DFT results

1. Ti5WZn2(1 0 0) surface (I4/mmm), 11.3 Å film: HISS density of states within about 0.2 eV of the Fermi level 0.729 states/eV per atom
2. TeTi2(1 0 0) surface (I4/mmm), 8.7 Å film: r2SCAN density of states within about 0.2 eV of the Fermi level 0.910 states/eV per atom
3. ScNb2Si2 (P4/mbm), (100) surface, 13.7 Å film: PBEsol density of states within about 0.2 eV of the Fermi level 0.747 states/eV per atom
4. CoCu2Ni3(11-20) surface (P3m1), 4.9 Å film: r²SCAN+rVV10 density of states within about 0.2 eV of the Fermi level 0.759 states/eV per atom, spin polarisation near the Fermi level -58.39 %, largest spin moment on one atom 2.112 μB
5. CN3Ti2Zr2(11-20) surface (R3m), 7.8 Å film: r2SCAN density of states within about 0.2 eV of the Fermi level 0.395 states/eV per atom
6. UCoGe (Pnma), (010) surface, 6.5 Å film: rVV10 density of states within about 0.2 eV of the Fermi level 1.381 states/eV per atom, spin polarisation near the Fermi level 55.22 %, largest spin moment on one atom 1.101 μB
7. V2Rh3 (Immm): r2SCAN density of states within about 0.2 eV of the Fermi level 0.956 states/eV per atom
8. SnTi3(1 1 0) surface (Cmcm), 10.0 Å film: PBEsol density of states within about 0.2 eV of the Fermi level 1.349 states/eV per atom
9. AlAu2Sr2(1 0 0) surface (Fdd2), 8.1 Å film: PBEsol density of states within about 0.2 eV of the Fermi level 0.522 states/eV per atom
10. Ge6MoV2 (C222): LDA+SOC density of states within about 0.2 eV of the Fermi level 0.536 states/eV per atom
11. VSn2 (P6422), (11-20) surface, 11.3 Å film: r2SCAN density of states within about 0.2 eV of the Fermi level 0.530 states/eV per atom, spin polarisation near the Fermi level -25.16 %, largest spin moment on one atom 2.655 μB
12. Ru3Ti5 (P4/mmm): r²SCAN+SOC density of states within about 0.2 eV of the Fermi level 0.680 states/eV per atom
13. La2CuAl6Si4 (R-3m), (10-11) surface, 10.8 Å film: HSE06 density of states within about 0.2 eV of the Fermi level 0.262 states/eV per atom
14. SrLaAg2Ge2 (P-3m1), (11-20) surface, 6.8 Å film: r²SCAN+SOC density of states within about 0.2 eV of the Fermi level 0.681 states/eV per atom
15. CaNiAl (Pbcm), (010) surface, 7.5 Å film: PBEsol density of states within about 0.2 eV of the Fermi level 0.451 states/eV per atom
16. S10Ta2W3 (Cm), nanosheet, 2 layers: vdW-DF-C09 density of states within about 0.2 eV of the Fermi level 0.323 states/eV per atom
17. Cu4MnS5(1 0 0) surface (I-4), 16.2 Å film: PBEsol density of states within about 0.2 eV of the Fermi level 0.421 states/eV per atom, spin polarisation near the Fermi level 42.87 %, largest spin moment on one atom 1.691 μB
18. AuCu2Sn4 (R-3m), (0001) surface, 8.9 Å film: HSE06 density of states within about 0.2 eV of the Fermi level 0.357 states/eV per atom
19. CaIrNiP2(1 0 0) surface (I-4m2), 7.9 Å film: TM density of states within about 0.2 eV of the Fermi level 0.439 states/eV per atom
20. Sb2SiZr6(10-10) surface (P-62m), 6.5 Å film: r2SCAN density of states within about 0.2 eV of the Fermi level 0.955 states/eV per atom
21. CuNi5 (P4/mmm): rMS-RPBEl density of states within about 0.2 eV of the Fermi level 1.129 states/eV per atom, spin polarisation near the Fermi level -71.25 %, largest spin moment on one atom 0.738 μB
22. Au5Sc, (010)-oriented film, about 8 Å thick, with Pt for the outermost Au: PBEsol density of states within about 0.2 eV of the Fermi level 0.380 states/eV per atom
23. Cl6CsRe, (11-20)-oriented film, about 14 Å thick (on the ordered crystal's own axes): PBEsol density of states within about 0.2 eV of the Fermi level 0.662 states/eV per atom, spin polarisation near the Fermi level 99.99 %, largest spin moment on one atom 1.269 μB
24. CaIn2Ni(0 0 1) surface (Cmcm), 3.8 Å film: r2SCAN density of states within about 0.2 eV of the Fermi level 1.044 states/eV per atom